## LaSn (#63), r²SCAN geometry, c < a < b setting
DFT-HSE06 results
product ρλ of resistivity and mean free path (constant mean free path, along a): 89.0 ×10⁻¹⁶ Ω m²
product ρλ of resistivity and mean free path (constant mean free path, along b): 40.6 ×10⁻¹⁶ Ω m²
product ρλ of resistivity and mean free path (constant mean free path, along c): 10.9 ×10⁻¹⁶ Ω m²
product ρλ of resistivity and mean free path (constant mean free path, from the conductivity's mean over directions): 23.4 ×10⁻¹⁶ Ω m²

## Zr5Sn3Se (#193), r2SCAN-optimized geometry
r²SCAN + SOC results
product ρλ of resistivity and mean free path (constant mean free path, along a): 48.2 ×10⁻¹⁶ Ω m²
product ρλ of resistivity and mean free path (constant mean free path, along c): 24.9 ×10⁻¹⁶ Ω m²
product ρλ of resistivity and mean free path (constant mean free path, from the conductivity's mean over directions): 36.7 ×10⁻¹⁶ Ω m²

## NaAlGe (#129), r2SCAN-optimized geometry
LAK results
product ρλ of resistivity and mean free path (constant mean free path, along a): 64.3 ×10⁻¹⁶ Ω m²
product ρλ of resistivity and mean free path (constant mean free path, along c): 862 ×10⁻¹⁶ Ω m²
product ρλ of resistivity and mean free path (constant mean free path, from the conductivity's mean over directions): 93.0 ×10⁻¹⁶ Ω m²

## Ca2Ni3Ge2 (Pmma), r2SCAN structure, axes b < c < a
DFT-HSE06 results
product ρλ of resistivity and mean free path (constant mean free path, along a): 18.0 ×10⁻¹⁶ Ω m²
product ρλ of resistivity and mean free path (constant mean free path, along b): 12.9 ×10⁻¹⁶ Ω m²
product ρλ of resistivity and mean free path (constant mean free path, along c): 86.2 ×10⁻¹⁶ Ω m²
product ρλ of resistivity and mean free path (constant mean free path, from the conductivity's mean over directions): 20.7 ×10⁻¹⁶ Ω m²

## parkerite-type Pd3Bi2Se2, structure relaxed with r2SCAN, axes chosen so that a > b > c
DFT-PBEsol results
product ρλ of resistivity and mean free path (constant mean free path, from the conductivity's mean over directions): 25.5 ×10⁻¹⁶ Ω m²

## Rh3Tl2S2 (R-3m), r2SCAN structure
DFT-r2SCAN results
product ρλ of resistivity and mean free path (constant mean free path, along a): 20.3 ×10⁻¹⁶ Ω m²
product ρλ of resistivity and mean free path (constant mean free path, along c): 17.5 ×10⁻¹⁶ Ω m²
product ρλ of resistivity and mean free path (constant mean free path, from the conductivity's mean over directions): 19.3 ×10⁻¹⁶ Ω m²

## Nb7As4 (#12), r2SCAN-relaxed structure, b < c < a
r²SCAN + SOC results
product ρλ of resistivity and mean free path (constant mean free path, from the conductivity's mean over directions): 23.0 ×10⁻¹⁶ Ω m²

## Y2Ni2In (Cmmm), r2SCAN structure, axes c < a < b
r²SCAN + SOC results
product ρλ of resistivity and mean free path (constant mean free path, along a): 10.3 ×10⁻¹⁶ Ω m²
product ρλ of resistivity and mean free path (constant mean free path, along b): 32.9 ×10⁻¹⁶ Ω m²
product ρλ of resistivity and mean free path (constant mean free path, along c): 12.7 ×10⁻¹⁶ Ω m²
product ρλ of resistivity and mean free path (constant mean free path, from the conductivity's mean over directions): 14.5 ×10⁻¹⁶ Ω m²

## SrGa2H2 (#164), r2SCAN-optimized geometry
DFT-HSE06 results
remark: its Fermi surface is small, so slight doping could change this greatly
product ρλ of resistivity and mean free path (constant mean free path, along a): 257 ×10⁻¹⁶ Ω m²
product ρλ of resistivity and mean free path (constant mean free path, along c): 324 ×10⁻¹⁶ Ω m²
product ρλ of resistivity and mean free path (constant mean free path, from the conductivity's mean over directions): 276 ×10⁻¹⁶ Ω m²

## PtHg (#123), r2SCAN-optimized geometry
DFT-r2SCAN results
product ρλ of resistivity and mean free path (constant mean free path, along a): 15.0 ×10⁻¹⁶ Ω m²
product ρλ of resistivity and mean free path (constant mean free path, along c): 8.80 ×10⁻¹⁶ Ω m²
product ρλ of resistivity and mean free path (constant mean free path, from the conductivity's mean over directions): 12.2 ×10⁻¹⁶ Ω m²

## LaRhIn2 (#63), structure optimized with r2SCAN, axes chosen so that b > c > a
DFT-HSE06 results
product ρλ of resistivity and mean free path (constant mean free path, along a): 22.7 ×10⁻¹⁶ Ω m²
product ρλ of resistivity and mean free path (constant mean free path, along b): 22.6 ×10⁻¹⁶ Ω m²
product ρλ of resistivity and mean free path (constant mean free path, along c): 17.1 ×10⁻¹⁶ Ω m²
product ρλ of resistivity and mean free path (constant mean free path, from the conductivity's mean over directions): 20.4 ×10⁻¹⁶ Ω m²

## D022 TaNi3, r2SCAN-optimized geometry
LAK results
product ρλ of resistivity and mean free path (constant mean free path, along a): 13.7 ×10⁻¹⁶ Ω m²
product ρλ of resistivity and mean free path (constant mean free path, along c): 13.3 ×10⁻¹⁶ Ω m²
product ρλ of resistivity and mean free path (constant mean free path, from the conductivity's mean over directions): 13.6 ×10⁻¹⁶ Ω m²

## KAu4Sn2 (I-4c2), r2SCAN structure
LAK results
product ρλ of resistivity and mean free path (constant mean free path, along a): 23.2 ×10⁻¹⁶ Ω m²
product ρλ of resistivity and mean free path (constant mean free path, along c): 13.3 ×10⁻¹⁶ Ω m²
product ρλ of resistivity and mean free path (constant mean free path, from the conductivity's mean over directions): 18.6 ×10⁻¹⁶ Ω m²

## Mo2Ni6P3 (#59), structure optimized with r2SCAN, axes chosen so that b > c > a
DFT-PBEsol results
product ρλ of resistivity and mean free path (constant mean free path, along a): 16.5 ×10⁻¹⁶ Ω m²
product ρλ of resistivity and mean free path (constant mean free path, along b): 28.7 ×10⁻¹⁶ Ω m²
product ρλ of resistivity and mean free path (constant mean free path, along c): 23.2 ×10⁻¹⁶ Ω m²
product ρλ of resistivity and mean free path (constant mean free path, from the conductivity's mean over directions): 21.6 ×10⁻¹⁶ Ω m²

## NaCl-type scandium monobismuthide, r2SCAN-optimized geometry
r²SCAN + SOC results
remark: without dispersion, so weakly bound layers or chains may lie too far apart
product ρλ of resistivity and mean free path (constant mean free path): 46.8 ×10⁻¹⁶ Ω m²

## B2 MgTl (Pm-3m), r2SCAN structure
DFT-PBEsol results
product ρλ of resistivity and mean free path (constant mean free path): 8.79 ×10⁻¹⁶ Ω m²

## Hf2Pd2In (#127)
r²SCAN + SOC results
remark: not checked against measurements; the lattice has imaginary phonons at 295 K in one or more functionals
product ρλ of resistivity and mean free path (constant mean free path, along a): 34.9 ×10⁻¹⁶ Ω m²
product ρλ of resistivity and mean free path (constant mean free path, along c): 8.17 ×10⁻¹⁶ Ω m²
product ρλ of resistivity and mean free path (constant mean free path, averaged over directions): 16.7 ×10⁻¹⁶ Ω m²

## L12 NbZn3
RPBE results
remark: not checked against measurements
product ρλ of resistivity and mean free path (constant mean free path): 15.4 ×10⁻¹⁶ Ω m²

## La2MgCu2 (P4/mbm), r2SCAN structure
LAK results
product ρλ of resistivity and mean free path (constant mean free path, along a): 16.6 ×10⁻¹⁶ Ω m²
product ρλ of resistivity and mean free path (constant mean free path, along c): 15.4 ×10⁻¹⁶ Ω m²
product ρλ of resistivity and mean free path (constant mean free path, from the conductivity's mean over directions): 16.2 ×10⁻¹⁶ Ω m²

## YAu2 (#139), r2SCAN-optimized geometry
DFT-HSE06 results
product ρλ of resistivity and mean free path (constant mean free path, along a): 17.5 ×10⁻¹⁶ Ω m²
product ρλ of resistivity and mean free path (constant mean free path, along c): 15.1 ×10⁻¹⁶ Ω m²
product ρλ of resistivity and mean free path (constant mean free path, from the conductivity's mean over directions): 16.6 ×10⁻¹⁶ Ω m²

## γ-TiCu (#129), r2SCAN-optimized geometry
LAK results
product ρλ of resistivity and mean free path (constant mean free path, along a): 10.1 ×10⁻¹⁶ Ω m²
product ρλ of resistivity and mean free path (constant mean free path, along c): 19.8 ×10⁻¹⁶ Ω m²
product ρλ of resistivity and mean free path (constant mean free path, from the conductivity's mean over directions): 12.0 ×10⁻¹⁶ Ω m²

## Ca2Pd2Ge (#43), r²SCAN geometry, c < a < b setting
DFT-HSE06 results
product ρλ of resistivity and mean free path (constant mean free path, along a): 86.3 ×10⁻¹⁶ Ω m²
product ρλ of resistivity and mean free path (constant mean free path, along b): 67.5 ×10⁻¹⁶ Ω m²
product ρλ of resistivity and mean free path (constant mean free path, along c): 209 ×10⁻¹⁶ Ω m²
product ρλ of resistivity and mean free path (constant mean free path, from the conductivity's mean over directions): 96.2 ×10⁻¹⁶ Ω m²

## LuRhSn (#189), r2SCAN-optimized geometry
DFT-PBEsol results
product ρλ of resistivity and mean free path (constant mean free path, along a): 22.2 ×10⁻¹⁶ Ω m²
product ρλ of resistivity and mean free path (constant mean free path, along c): 12.5 ×10⁻¹⁶ Ω m²
product ρλ of resistivity and mean free path (constant mean free path, from the conductivity's mean over directions): 17.7 ×10⁻¹⁶ Ω m²

## YRuB2 (#62), crystal structure from r2SCAN, cell edges b, a, c in order of increasing length
LAK results
product ρλ of resistivity and mean free path (constant mean free path, along a): 22.6 ×10⁻¹⁶ Ω m²
product ρλ of resistivity and mean free path (constant mean free path, along b): 19.3 ×10⁻¹⁶ Ω m²
product ρλ of resistivity and mean free path (constant mean free path, along c): 24.2 ×10⁻¹⁶ Ω m²
product ρλ of resistivity and mean free path (constant mean free path, from the conductivity's mean over directions): 21.8 ×10⁻¹⁶ Ω m²